Simulation summary

ZrV2SSe5 (space group #156) was studied in DFT-LDA, where its magnetization M equals 0.16 μB/atom.